Computed values

| compound | space group | theory | bulk modulus K [GPa] |
|---|---|---|---|
| B1 Nb11 Si11 Ta1 | Amm2, No. 38 | PBEsol | 202 |